Computed values

Calculations on Th3Te (Pbcm) with r2SCAN yield a magnetic moment per atom of 0.00 μB per atom.

Calculations on KTi2CO2 (P6_3/mmc, no. 194) with r2SCAN yield a magnetic moment per atom of 0.00 μB per atom.

Calculations on TmRh2Si (Cmcm, no. 63) with r2SCAN (remark: 4f moments left out) yield a magnetic moment per atom of 0.00 μB per atom.

With r2SCAN+U, we obtain for Na2NiSnO4 (P2/c, no. 13) a magnetic moment per atom of 0.00 μB per atom.

With r2SCAN+D4, we obtain for (CH4)(S8) (P4/n, no. 85) a magnetic moment per atom of 0.00 μB per atom.

With HSE06+D3, we obtain for Sb2S3 (R-3m) a magnetic moment per atom of 0.00 μB per atom.

Calculations on Ba7Sr16CaFe16N32 (P1) with r2SCAN yield a magnetic moment per atom of 0.00 μB per atom.

Calculations on RbHf2W3N6 (P-6m2) with r2SCAN yield a magnetic moment per atom of 0.00 μB per atom.

With r2SCAN, we obtain for Ag15Hg2Al15O32 (R-3m, no. 166) a magnetic moment per atom of 0.00 μB per atom.

With r2SCAN, we obtain for Li3La4ZnSbO4Te3 (Cm, no. 8) a magnetic moment per atom of 0.00 μB per atom.

Calculations on CaC2-III with r2SCANh yield a magnetic moment per atom of 0.00 μB per atom.

Calculations on ordered Sr0.5Ca0.5O2 (C2, no. 5) with r2SCANh yield a magnetic moment per atom of 0.00 μB per atom.

With r2SCAN, we obtain for Pb2Si15O32 (P1, no. 1) a magnetic moment per atom of 0.00 μB per atom.

Calculations on Ba3ZnOs2O9 (P-3m1, no. 164) with r2SCAN yield a magnetic moment per atom of 0.00 μB per atom.

With r2SCAN, we obtain for Mn3Al4Cr2O12 (I4_1/amd, no. 141) a magnetic moment per atom of 0.00 μB per atom.

Calculations on Zn12As7Te2 (P1, no. 1) with r2SCAN yield a magnetic moment per atom of 0.00 μB per atom.

Calculations on Rb2Ir2PtGe3 (Cmcm, no. 63) with r2SCAN yield a magnetic moment per atom of 0.00 μB per atom.

Calculations on Mn5GaB2 (I4/mcm) with r2SCAN yield a magnetic moment per atom of 1.29 μB per atom.

Calculations on Sr3SiO (Pnma) with HSE06 yield a magnetic moment per atom of 0.00 μB per atom.

Calculations on PbLa2O4 (R-3m, no. 166) with r2SCAN+U yield a magnetic moment per atom of 0.00 μB per atom.

Calculations on Dy5Co(BO3)6 (P-3, no. 147) with r2SCAN (remark: 4f moments left out) yield a magnetic moment per atom of 0.00 μB per atom.

With r2SCAN+U, we obtain for MgAl2O4 (Imma, no. 74) a magnetic moment per atom of 0.00 μB per atom.

With HSE06, we obtain for BaSr3Ti4O12 (Im-3m, no. 229) a magnetic moment per atom of 0.00 μB per atom.

Calculations on TlLuZnS3 (Cmcm, no. 63) with r2SCAN yield a magnetic moment per atom of 0.00 μB per atom.